rhombohedral Mn3Ti2Ge [R-3m] | r²SCAN | site moments (Ti): -0.68 μB
monoclinic PaSr3Na2Se6 [C2/m] | r2SCAN+rVV10 | site moments (Pa): 0.99 μB